Computed values

DFT (PBEsol) predicts that the (100) surface of VMoC [I-4m2] (6.2 Å film) has a surface energy γ of 2.48 J/m^2.
DFT-LDA gives the (001) surface of rutile MgF2 [P42/mnm] (7.5 Å film) an IP of 7.99 eV.
DFT (r2SCAN) gives TaSi [Fm-3m] a N(E) within ~0.4 eV of EF of 0.542 states/eV per atom.
DFT (PBE) predicts that an orthorhombic BaFe2S3(110) slab [No. 63] (6.8-Å-thick slab) (remark: doubtful) has a N(E) within ~0.2 eV of EF of 0.795 states/eV per atom.
Measurements on undoped Cu2ZnSiSe4 (wurtz-stannite, Pmn21) find a band gap of 2.2 eV (300 K, indirect). r²SCAN+D3(BJ)-ATM predicts that Au(Zn) in kesterite-type Cu2ZnSiSe4 (1 out of 4) has a calculated width of the largest electronic gap close to EF of 0.992 eV and a calculated gap between the highest occupied and lowest unoccupied levels of 0.000 eV.
r²SCAN+D3(BJ) gives neutral V(Ga) (site 1 of 3) in monoclinic Ga3AlAs4 [No. 8] (supercell size: 32 atoms) (remark: doubtful) a cell spin magnetic moment of 0.962 Bohr magnetons.
As measured, bulk InN (zincblende, F-43m) has a band gap of 0.61 eV (direct). hybrid DFT (HSE06) gives the (110) surface of InN [F-43m] (10.7 Å film) a calculated electronic band gap of 1.01 eV.
DFT (r2SCAN) gives a (001) slab of HfSi2 (≈9 Å thick, Hf → Ta substitution at the outermost Hf sites) a N(E) within ~0.2 eV of EF of 0.309 states/eV per atom.
SCAN gives Ge(Al) (next to 9 Al and 3 Cu) in monoclinic CuAl3 [No. 12] (1 out of 27) (remark: doubtful: it includes the strain energy of another functional's geometry) a ΔE_sub of 0.46 eV.
DFT (PBE) gives neutral V(N) (site 2 of 5) in rhombohedral HfZr3TiN5 [No. 160] (supercell size: 40 atoms) a N(E) within ~0.4 eV of EF of 0.341 states/eV per atom.
DFT (PBEsol) predicts that monoclinic Hg2ZnTe3 [No. 5] has a calculated width of the largest electronic gap close to EF of 0.285 eV and a calculated gap between the highest occupied and lowest unoccupied levels of 0.285 eV.
MACE-MPA-0 (machine-learned potential) predicts that neutral Cu(Al) (next to 8 Al, 1 Cu and 5 Ni) in tetragonal Ni2CuAl3 [No. 99] (24-atom supercell, elemental reference states) has a formation energy of 0.52 eV.
PBE+D3 predicts that a trigonal CdMgSTe(11-20) slab [No. 156] (6.5-Å-thick slab) (remark: doubtful: it includes the strain energy of another functional's geometry) has a surface energy γ of 0.48 J/m^2.
DFT (PBEsol) predicts that a monoclinic PtPdSi2(010) slab [No. 11] (5.3-Å-thick slab) has a surface energy γ of 1.65 J/m^2.
SevenNet-l3i5 (machine-learned potential) gives monoclinic Ti4Ni4Si3Ge [No. 6] a volume of 13.4 Å^3/atom.
LAK gives neutral Ge(W) (next to 1 Ge and 9 Si) in orthorhombic W3MoGeSi7 [No. 25] (supercell size: 24 atoms) a N(E) within ~0.4 eV of EF of 0.267 states/eV per atom.
DFT (PBEsol) predicts that a fluorite CaF2(110) slab (9.4-Å-thick slab) has an electron affinity of 0.85 eV.
DFT (PBE) predicts that Sb(Te) in rhombohedral Hg2STe [No. 160] (1 out of 7) has a ΔE_sub of 0.82 eV.
RPBE gives the (100) surface of LiBGeO4 [I-4] (4.6 Å film) an IP of 6.75 eV.
DFT (PBE) gives a L12 Pt3Mn(111) slab [No. 221] (4.5-Å-thick slab) (remark: doubtful) a N(E) within ~0.2 eV of EF of 1.089 states/eV per atom and a spin polarization ratio near the Fermi energy of -1.91 %.
DFT (PBEsol) predicts that a rhombohedral Cd2PI(11-20) slab [No. 160] (4.3-Å-thick slab) has an electron affinity of 3.46 eV.
DFT (r2SCAN) predicts that a triclinic GeCSi4(110) slab [No. 2] (9.2-Å-thick slab) (remark: doubtful: the gap is so narrow that the bands may be crossed or inverted) has a calculated Eg^dir of 0.077 eV.
SevenNet-l3i5 (machine-learned potential) gives the (11-20) surface of MgIn2N2 [R-3m] (10.0 Å film) a surface energy γ of 0.98 J/m^2.
DFT (r2SCAN) gives W(Nb) in rhombohedral perovskite KNbO3 (1 out of 7) an a of 5.643 Å, a lattice parameter c of 6.912 Å, an average distance from the impurity site to the 3 nearest atoms of 1.945 Å and a ΔV/V (per-atom volumes) of -2.334 %.
DFT-LDA predicts that a neutral H interstitial in Si6GeC5 [P31m] (36-atom cell, from the pure elements) (remark: doubtful: it includes the strain energy of another functional's geometry) has a formation energy of 1.85 eV.
PW91 gives a ThCr2Si2-type BaFe2As2(101) slab (7.6-Å-thick slab) (remark: doubtful) a N(E) within ~0.2 eV of EF of 1.064 states/eV per atom.
revPBE gives the (11-20) surface of In2NAs [P3m1] (3.9 Å film) an electron affinity of 3.25 eV.
DFT (PBE) gives an orthorhombic BiSc2N3(010) slab [No. 71] (9.6-Å-thick slab) an average nearest-neighbor distance ⟨dNN⟩ of 2.193 Å, a height difference between the highest and lowest nuclei in the film of 7.473 Å and a shortest nearest-neighbor distance of 2.153 Å.
DFT-LDA gives P(O) in tetragonal ZrO2 (1 out of 16) a cell spin magnetic moment of 0.994 Bohr magnetons and a maximum local spin moment of 0.256 Bohr magnetons.
PET-OMat-S+D3(BJ) (machine-learned potential) predicts that monoclinic In4AlGaSe3S3 [No. 8] has a Hill shear modulus of 15.50 GPa, a Young's modulus (Voigt–Reuss–Hill average) of 39.28 GPa, a maximum zone-centre phonon frequency ω_max of the modelled cell of 366.9 cm^-1, an In4Ga2Se3S3–In4Al2Se3S3 mixing energy (Cm endmembers as reference) of -9.452 meV/atom and a Poisson's ratio (Hill) of 0.268.
PET-OMAD-S (machine-learned potential) gives a FeB-type TiSi(001) slab (7.5-Å-thick slab) a surface energy γ of 2.49 J/m^2.
DFT (PBEsol) gives Pb(Ti) in tetragonal HfTiN2 [No. 123] (1 out of 8) (remark: doubtful) a ΔE_sub of 7.42 eV.